With DFT (r2SCAN), we obtain for K2NiF4-type Ba2ZrO4 (remark: or more) a heaviest principal electron mass of 50 m_0.